Simulation summary

amorphous InGaZnO4, In atom (bonded to 6 O; 3.20 Å from the defect) at an O vacancy holding one H (charge -1; as H on metal; the missing O was bonded to 1 In and 3 Zn; nearest metals In at 1.4 Å, Zn at 2.2 Å, Zn at 2.4 Å, Zn at 3.0 Å and In at 3.2 Å) by HSE06 on r2SCAN geometries (remark: such values missed their lab check, which had only other elements; a learned potential made the glass; metals trap two of the electrons, and in HSE06 such forms are almost never as stable as charge +1; includes a lasting rearrangement of the glass) -> quadrupole coupling C_Q of ¹¹⁵In -123 MHz